DFT results

With r²SCAN+D3(BJ), we obtain for 1T-PdSe2 a N(E) within ~0.2 eV of E_F of 0.382 states/eV per atom and an average v_F of 5.567 10⁵ m/s.